First-principles data

VP2 (space group C2/m)
functional: BEEF-vdW
volume: 13.7 Å³ per atom